Task: estimate the DFT (r2SCAN) result for Zr3RhPt2In2Al [Amm2].
Answer: Fermi-level density of states g(E_F) in the presence of SOC 0.35 per eV per atom

Task: estimate the r²SCAN+U result for MnSnO4 [I-4m2].
Answer: Fermi-level density of states g(E_F) in the presence of SOC 0.017 per eV per atom